compound & symmetry & theory & surface energy σ [J/m2] \\
\hline
FeCo2Rh2(210) surface & P4/m & r2SCAN & 2.33 \\